Within r2SCAN+rVV10, Fddd Ag2SO4(011) on Fd-3m CoAl2O4(110) is found to have a work of separation (WoS) of 1.42 J m⁻², a shortest nearest-neighbor distance across the interface of 1.90 Å and an interfacial dipole energy of -0.922 eV. Within r2SCAN+rVV10, Pd(001) on Ga2O3(100) (β-gallia structure) (remark: this method failed a lab check: a work of adhesion's change between two substrates) is found to have an interfacial cleavage energy of 1.04 J m⁻², a W_adh (upper limit 2 × metal surface energy) of 1.04 J m⁻² and a Young's contact angle of 120 °. fcc Ag (100) on a stannite Cu2CdSnTe4 (001) substrate was studied in r2SCAN+rVV10 (remark: this method failed a lab check: work of separation), where its work of separation (WoS) equals 1.06 J m⁻². hexagonal Mg (0001) on a rhombohedral RbLuO2 (0001) substrate, lattice match 3 was studied in r2SCAN+rVV10 (remark: this method failed a lab check: work of separation), where its work of separation (WoS) equals 0.260 J m⁻².